First-principles data

Within r2SCAN+rVV10, an Al interstitial in ordered CdTe0.8Se0.2 in P3m1 is found to have a difference in total cell magnetic moment (with minus without one interstitial Al atom) of 0.00 μB. Within r2SCAN, an Al interstitial in SrGa4O7 in C2/c is found to have a difference in total cell magnetic moment (with minus without one interstitial Al atom) of 0.00 μB. Interstitial Al in EuMgPd in Pnma was studied in r2SCAN, where its difference in total cell magnetic moment (with minus without one interstitial Al atom) equals 0.81 μB. Within r2SCAN, an Al interstitial in Hf4CN3 in R-3m is found to have a difference in total cell magnetic moment (with minus without one interstitial Al atom) of 0.00 μB.